Simulation summary

Li₃Sm₂TmSe₆ (space group C2/m) / DFT (r2SCAN) (remark: 4f levels left out) / energy above hull 3 meV/atom / density 5.65 g/cm³
Zr₂AgAu (space group Pmma) / DFT (r2SCAN) / nearest neighbours (Zr–Au) 2.87 Å / nearest neighbours (Ag–Ag) 2.88 Å